Calculated properties

[scalar-relativistic r2SCAN] pair of neutral Tc and Ba atoms in vacuum, lowest electronic state found, spin-unrestricted: mean-square total spin ⟨S²⟩ at a distance of 0.35 Å = 0.75, mean-square total spin ⟨S²⟩ at a distance of 0.4 Å = 0.76, mean-square total spin ⟨S²⟩ at a distance of 0.45 Å = 0.75, mean-square total spin ⟨S²⟩ at a distance of 0.5 Å = 0.75, mean-square total spin ⟨S²⟩ at a distance of 0.6 Å = 3.75, mean-square total spin ⟨S²⟩ at a distance of 0.7 Å = 0.93
[scalar-relativistic r2SCAN] an isolated pair of neutral H and Y atoms, lowest electronic state found, spin-unrestricted: mean-square total spin ⟨S²⟩ at a distance of 0.25 Å = 6.00, mean-square total spin ⟨S²⟩ at a distance of 0.3 Å = 6.00, mean-square total spin ⟨S²⟩ at a distance of 0.35 Å = 2.41, mean-square total spin ⟨S²⟩ at a distance of 0.4 Å = 2.21, mean-square total spin ⟨S²⟩ at a distance of 0.45 Å = 2.06, mean-square total spin ⟨S²⟩ at a distance of 0.5 Å = 2.02
[scalar-relativistic r2SCAN] pair of neutral F and Sb atoms in vacuum, lowest electronic state found, spin-unrestricted: mean-square total spin ⟨S²⟩ at a distance of 0.2 Å = 0.00, mean-square total spin ⟨S²⟩ at a distance of 0.25 Å = 0.00, mean-square total spin ⟨S²⟩ at a distance of 0.3 Å = 0.00, mean-square total spin ⟨S²⟩ at a distance of 0.35 Å = 0.00, mean-square total spin ⟨S²⟩ at a distance of 0.4 Å = 0.00, mean-square total spin ⟨S²⟩ at a distance of 0.45 Å = 0.00
[scalar-relativistic r2SCAN] pair of neutral Ca and Ge atoms in vacuum, lowest electronic state found, spin-unrestricted: mean-square total spin ⟨S²⟩ at a distance of 1.1 Å = 0.00, mean-square total spin ⟨S²⟩ at a distance of 1.2 Å = 0.00, mean-square total spin ⟨S²⟩ at a distance of 1.3 Å = 0.00, mean-square total spin ⟨S²⟩ at a distance of 1.4 Å = 0.00, mean-square total spin ⟨S²⟩ at a distance of 1.5 Å = 0.00, mean-square total spin ⟨S²⟩ at a distance of 1.6 Å = 0.00
[scalar-relativistic r2SCAN] an isolated pair of neutral He and Cs atoms, lowest electronic state found, spin-unrestricted: mean-square total spin ⟨S²⟩ at a distance of 1.4 Å = 0.75, mean-square total spin ⟨S²⟩ at a distance of 1.5 Å = 0.75, mean-square total spin ⟨S²⟩ at a distance of 1.6 Å = 0.75, mean-square total spin ⟨S²⟩ at a distance of 1.8 Å = 0.75, mean-square total spin ⟨S²⟩ at a distance of 2 Å = 0.75, mean-square total spin ⟨S²⟩ at a distance of 2.2 Å = 0.75
[scalar-relativistic r2SCAN] an isolated pair of neutral Ar and Cd atoms, lowest electronic state found, spin-unrestricted: mean-square total spin ⟨S²⟩ at a distance of 0.7 Å = 0.00, mean-square total spin ⟨S²⟩ at a distance of 0.8 Å = 0.00, mean-square total spin ⟨S²⟩ at a distance of 0.9 Å = 0.00, mean-square total spin ⟨S²⟩ at a distance of 1 Å = 0.00, mean-square total spin ⟨S²⟩ at a distance of 1.1 Å = 0.00, mean-square total spin ⟨S²⟩ at a distance of 1.2 Å = 0.00
[scalar-relativistic r2SCAN] pair of neutral Si and In atoms in vacuum, lowest electronic state found, spin-unrestricted: mean-square total spin ⟨S²⟩ at a distance of 0.25 Å = 0.75, mean-square total spin ⟨S²⟩ at a distance of 0.3 Å = 3.76, mean-square total spin ⟨S²⟩ at a distance of 0.35 Å = 0.75, mean-square total spin ⟨S²⟩ at a distance of 0.4 Å = 0.75, mean-square total spin ⟨S²⟩ at a distance of 0.45 Å = 0.75, mean-square total spin ⟨S²⟩ at a distance of 0.5 Å = 0.75
[scalar-relativistic r2SCAN] pair of neutral F and As atoms in vacuum, lowest electronic state found, spin-unrestricted: mean-square total spin ⟨S²⟩ at a distance of 0.45 Å = 2.03, mean-square total spin ⟨S²⟩ at a distance of 0.5 Å = 2.01, mean-square total spin ⟨S²⟩ at a distance of 0.6 Å = 0.00, mean-square total spin ⟨S²⟩ at a distance of 0.7 Å = 2.01, mean-square total spin ⟨S²⟩ at a distance of 0.8 Å = 2.01, mean-square total spin ⟨S²⟩ at a distance of 0.9 Å = 2.01